Computed values

ScPtAu (I4mm), V$_\text{Au}^{0}$ defect, supercell size: 27 atoms / LDA+SOC / mean density of states in a window of roughly ±0.4 eV centred on E$_{F}$: 0.513 states/eV per atom